Within PBEsol, Al$_4$Ga$_2$InScN$_8$ (space group No. 107) (remark: doubtful: it includes the strain energy of another functional's geometry) is found to have an energy of mixing from ScGaAl2N4 and InGaAl2N4 in the P4mm structure of 9.588 meV/atom.